Simulation summary

ZrHg (P4/mmm), hafnium substitutional on zirconium, site fraction 1/16 by HSE06 → density of states within about 0.4 eV of the Fermi level 0.768 states/eV per atom
La8As3PS4 (R-3m), neutral H interstitial, 32-atom cell by vdW-DF3-opt2 → density of states within about 0.4 eV of the Fermi level 0.363 states/eV per atom
1T-ZrTe2 (P-3m1), copper substitutional on zirconium, site fraction 1/9 by r2SCAN+rVV10 → density of states within about 0.4 eV of the Fermi level 0.338 states/eV per atom
Hf2FeIr (Fm-3m), Co substituting for Fe, 1 in 8 by PBEsol → density of states within about 0.4 eV of the Fermi level 0.583 states/eV per atom, spin polarisation near the Fermi level 30.59 %, net spin moment of the cell 8.145 μB, largest spin moment on one atom 1.257 μB
FeNiSe4 (P21/c) by HSE06 → density of states within about 0.4 eV of the Fermi level 0.054 states/eV per atom, spin polarisation near the Fermi level 24.86 %, largest spin moment on one atom 1.329 μB
HfFe2B2 (I4/mmm) by r²SCAN → density of states within about 0.4 eV of the Fermi level 0.366 states/eV per atom, largest spin moment on one atom 1.995 μB
NbSe2 (P6_3/mmc), palladium substitutional on niobium (site 2 of 2), site fraction 1/16 by r2SCAN+SOC (remark: doubtful: the cells may differ in a second way, such as a distortion that only some of them made, so their differences needn't come from the stated change) → density of states within about 0.4 eV of the Fermi level 0.481 states/eV per atom
Y4RuPt3 (P4/mmm), La substituting for Y (14-fold site), 1 in 16 by rMS-RPBEl → density of states within about 0.4 eV of the Fermi level 0.431 states/eV per atom
CaLaPdCu (F-43m) by HSE12s → density of states within about 0.4 eV of the Fermi level 0.543 states/eV per atom
Ca2Pt3AuGe4 (P-4m2), neutral germanium-site vacancy (site 2 of 3), 30 atoms per supercell by r²SCAN → density of states within about 0.4 eV of the Fermi level 0.405 states/eV per atom
PtIn2 (Fm-3m), tantalum substitutional on indium, site fraction 1/16 by SG4 → density of states within about 0.4 eV of the Fermi level 0.478 states/eV per atom
Hf2InN (P6_3/mmc), niobium substitutional on hafnium, site fraction 1/16 by r2SCAN+SOC → density of states within about 0.4 eV of the Fermi level 0.337 states/eV per atom
CaCu2Zn3 (P6/mmm), yttrium substitutional on calcium, site fraction 1/6 by PBEsol → density of states within about 0.4 eV of the Fermi level 0.449 states/eV per atom
Y6Si2PTe3 (C2/m), neutral carbon interstitial, 36 atoms per supercell by r²SCAN → density of states within about 0.4 eV of the Fermi level 0.221 states/eV per atom
mitrofanovite Pt3Te4 (R-3m), Ag substituting for Pt (next to 3 Pt and 3 Te), 1 in 12 by PBEsol → density of states within about 0.4 eV of the Fermi level 0.342 states/eV per atom
Hf2TaS5Te (P3m1), niobium substitutional on hafnium (6-fold site), site fraction 1/8 by r²SCAN → density of states within about 0.4 eV of the Fermi level 0.396 states/eV per atom
SrNi3Si2 (P6_3/mmc) by MS-B86bl → density of states within about 0.4 eV of the Fermi level 0.461 states/eV per atom
MgLaNi2As2 (C2/m), cadmium substitutional on magnesium, site fraction 1/4 by r²SCAN → density of states within about 0.4 eV of the Fermi level 0.476 states/eV per atom
PbRu2TiO6 (R3), bismuth substitutional on lead, site fraction 1/4 by r2SCAN+rVV10 → density of states within about 0.4 eV of the Fermi level 0.388 states/eV per atom, spin polarisation near the Fermi level -71.37 %, net spin moment of the cell 7 μB, largest spin moment on one atom 0.726 μB
Ir2Cu3Al5 (C2/m), neutral aluminum antisite on the iridium site, 30 atoms per supercell by LDA → density of states within about 0.4 eV of the Fermi level 0.275 states/eV per atom
BaCa2Au2 (Cmc2_1), strontium substitutional on barium, site fraction 1/6 by r²SCAN → density of states within about 0.4 eV of the Fermi level 0.661 states/eV per atom
CuTiGe (Pnma), arsenic substitutional on germanium, 12.5% As-doped by LDA → density of states within about 0.4 eV of the Fermi level 0.655 states/eV per atom
D022 Pd3In, antimony substitutional on palladium (site 2 of 2), site fraction 1/24 by optPBE-vdW → density of states within about 0.4 eV of the Fermi level 0.464 states/eV per atom
Ba3YFe2O9 (P-3m1), neutral barium self-interstitial, 30 atoms per supercell by r²SCAN → density of states within about 0.4 eV of the Fermi level 0.057 states/eV per atom, net spin moment of the cell 16 μB, largest spin moment on one atom 3.748 μB